First-principles data

Compound  System  Theory  Remark  Result
reduced-density amorphous InGaZnO₄ (ρ = 4.75 g cm⁻³)  Zn atom (bonded to 5 O; to 4 O without the defect; 2.54 Å from the defect) at interstitial H (charge -1; as a hydroxyl; nearest metals Zn at 2.5 Å, Zn at 2.5 Å, Zn at 3.2 Å, Ga at 3.6 Å and In at 3.6 Å)  HSE06 on r²SCAN geometries  such values missed their lab check; a learned potential made the glass; metals trap two of the electrons, and in HSE06 such forms are almost never as stable as charge +1  ⁶⁷Zn quadrupole coupling constant (C_Q) -9.5 MHz
pseudomorphic silver on a bare ZrN (100) surface  -  r²SCAN+rVV10  this method missed its lab check on wetting  film growth energy per atom for ML 1 with unstrained bulk metal as the reference (negative sign = wetting) 0.67 eV; energy per atom to add ML 2, referenced to strain-free bulk metal -0.05 eV; energy per atom to add ML 3, referenced to strain-free bulk metal -0.06 eV; excess surface energy of the monolayer-covered substrate over the bare substrate, bulk-metal reference 1.02 J/m2; first-layer binding energy per atom with respect to isolated gas-phase atoms (positive if bound) 2.50 eV